DFT results

With DFT-r2SCAN, we obtain for La3MnGaS7 (space group P63, #173) a mean Bader charge (La) of 1.96 e, a mean Bader charge (Mn) of 1.21 e, a mean Bader charge (Ga) of 1.31 e and a mean Bader charge (S) of -1.20 e.
Calculations on Tl3V2Cl9 (space group Cm, #8) with r²SCAN+U+rVV10 yield a formation energy of -1.4 eV/atom.
Calculations on Sr2YCu3O7 (space group Pmmm, #47) with DFT-r2SCAN yield a net magnetic moment of 0.0 μB/atom.
With DFT-r2SCAN, we obtain for TiTaFe2 (space group P4/mmm) a wavelength (dip in reflectance) of 510 nm and a reflectance (dip in reflectance) of 51 %.
With r²SCAN+rVV10, we obtain for USeBr (space group P-1, #2) a net magnetic moment of 1.0 μB/atom.
With r²SCAN+U, we obtain for pyroxene CaCoGe2O6 an electrons per atom (filled shells, O 2p) of 5.1 and a band centre from the valence band top (filled shells, O 2p) of -3.54 eV.
With r²SCAN+rVV10, we obtain for Pt2SnBi3 (space group Pm, #6) a field gradient Vzz (Sn) of -12.5 ×10²¹ V/m² and a field gradient's asymmetry (Sn) of 0.78.
Calculations on La3YNi8 (space group R3m) with DFT-r2SCAN yield an interband ε2 (3 eV) of 19 and an interband ε2 (5 eV) of 7.8.
Calculations on BaAgNiF6 (space group C2, #5) with r²SCAN+U yield a hole mass (at 11° from a) of 8.8 m_e.
Calculations on Rb2TlTaO4 (space group I-4, #82) with DFT-HSE06 yield a computed band gap of 3.8 eV.
Calculations on GdNiGe (space group Pnma, #62) with DFT-r2SCAN yield a states at the Fermi level of 0.64 per eV per atom.
Calculations on Y2Sc4C3Bi3 (space group C2/c, #15) with DFT-r2SCAN yield an electrons per atom (filled shells, Bi 6p) of 3.6 and a band centre from the Fermi level (filled shells, Bi 6p) of -3.11 eV.